With r2SCAN, we obtain for a (2 0 1) slab of okayamalite (Ca2SiB2O7) a γ_surf of 0.88 J/m2.